Relaxed structures from a DFT study of 4H-SiC (P63mc) with V on 2.78% of the Si sites (1.3×10²¹ cm⁻³); periodic array of neutral dopants, site beside 4 C (quasi-cubic), at the undoped r2SCAN lattice

They can include metastable forms, forms that only their symmetry keeps from distorting, and reference structures, such as a clean host or a free molecule. Many lattices were held, and may come from another functional.

A doped cell (36 C, 35 Si and 1 V atoms, net moment 1 μB), relaxed in r2SCAN on the undoped crystal's lattice:
72
Lattice="9.2335 0 0 -4.6167 7.9964 0 0 0 10.0772" pbc="T T T"
Si 3.078 0.001 0
Si -1.539 2.666 0
Si 1.54 2.665 0
Si 4.616 2.665 0
Si -3.078 5.331 0
Si 0 5.331 0
C 0.057 0.033 1.862
C 3.078 0 1.889
C 6.099 0.033 1.862
C -1.539 2.667 1.889
C 1.538 2.666 1.889
C 4.617 2.666 1.889
C -3.077 5.33 1.889
C -0.001 5.33 1.889
C 3.078 5.265 1.862
Si 0.003 1.785 2.522
Si 3.078 1.777 2.52
Si 6.153 1.785 2.522
Si -1.539 4.442 2.52
Si 1.534 4.436 2.522
Si 4.622 4.436 2.522
Si -3.07 7.106 2.522
Si -0.008 7.106 2.522
V 3.078 7.108 2.528
C 0.001 1.778 4.416
C 3.078 1.777 4.415
C 6.154 1.778 4.416
C -1.539 4.442 4.414
C 1.539 4.441 4.416
C 4.617 4.441 4.416
C -3.076 7.109 4.416
C -0.002 7.109 4.416
C 3.078 7.108 4.493
Si 0.008 0.004 5.048
Si 3.078 0 5.039
Si 6.148 0.004 5.048
Si -1.539 2.666 5.039
Si 1.539 2.665 5.039
Si 4.617 2.665 5.039
Si -3.077 5.331 5.039
Si 0 5.331 5.039
Si 3.078 5.322 5.048
C 0.006 0.003 6.935
C 3.078 0 6.926
C 6.15 0.003 6.935
C -1.539 2.667 6.926
C 1.539 2.665 6.926
C 4.617 2.665 6.926
C -3.077 5.33 6.926
C -0.001 5.33 6.926
C 3.078 5.325 6.935
Si 1.543 0.891 7.558
Si 4.613 0.891 7.558
Si 7.695 0.89 7.557
Si 3.078 3.549 7.558
Si 0 3.554 7.558
Si 6.155 3.554 7.558
Si -1.539 6.22 7.558
Si 1.537 6.219 7.557
Si 4.618 6.219 7.557
C 1.545 0.892 9.447
C 4.611 0.892 9.447
C 3.078 3.547 9.447
C 7.695 0.89 9.45
C 0.001 3.554 9.453
C 6.155 3.554 9.453
C -1.539 6.22 9.453
C 1.538 6.219 9.45
C 4.618 6.219 9.45
Si 0.005 0.003 10.064
Si 6.151 0.003 10.064
Si 3.078 5.325 10.064

A doped cell (36 C, 35 Si and 1 V atoms, net moment 1 μB), relaxed in r2SCAN on the undoped crystal's lattice:
72
Lattice="9.2335 0 0 -4.6167 7.9964 0 0 0 10.0772" pbc="T T T"
Si 1.542 2.68 0.006
Si 4.615 2.664 -0.001
Si 7.691 2.667 0.002
Si 3.068 5.321 0.004
Si 6.155 5.327 0.002
Si -1.525 7.992 0.006
Si 1.525 7.993 0.004
C 0.017 0.01 1.942
C 6.158 -0.001 1.891
C -1.539 2.666 1.889
C 1.541 2.671 1.893
C 4.617 2.666 1.888
C -3.077 5.331 1.889
C 0 5.331 1.887
C 3.078 5.333 1.891
C -1.533 7.995 1.893
Si 0.001 1.785 2.528
Si 3.079 1.778 2.521
Si 6.156 1.777 2.519
Si -1.539 4.443 2.518
Si 1.539 4.445 2.522
Si 4.617 4.443 2.519
Si -3.07 7.105 2.528
Si 0.003 7.107 2.522
Si 3.083 7.111 2.518
C 0.002 1.784 4.424
C 3.078 1.777 4.416
C 6.156 1.778 4.413
C -1.537 4.443 4.41
C 1.539 4.444 4.413
C 4.618 4.443 4.413
C -3.071 7.106 4.424
C 0.001 7.107 4.413
C 3.079 7.109 4.417
Si 0.003 0.002 5.038
Si 3.082 -0.001 5.039
Si 6.155 -0.001 5.034
Si -1.539 2.67 5.036
Si 1.54 2.669 5.039
Si 4.617 2.666 5.039
Si -3.074 5.329 5.036
Si 0 5.331 5.038
Si 3.077 5.33 5.034
C -0.001 0 6.942
C -1.54 2.671 6.92
C 1.539 2.668 6.926
C 4.616 2.665 6.93
C -3.074 5.327 6.92
C -0.001 5.33 6.926
C 3.072 5.327 6.918
C -1.537 7.995 6.926
C 1.533 7.993 6.918
Si 7.678 0.897 7.544
Si 4.615 6.201 7.544
Si 1.549 0.894 7.554
Si 4.616 0.887 7.561
Si -0.002 3.553 7.557
Si 3.076 3.554 7.561
Si 6.156 3.554 7.559
Si -1.54 6.218 7.557
Si 1.538 6.219 7.556
C 1.619 0.935 9.437
C 7.613 0.919 9.414
C 4.603 6.133 9.414
C 4.616 0.886 9.455
C -0.003 3.552 9.452
C 3.075 3.554 9.455
C 6.156 3.554 9.454
C -1.542 6.218 9.452
C 1.533 6.216 9.451
V 0.006 0.004 10.026
Si -0.004 5.329 10.076
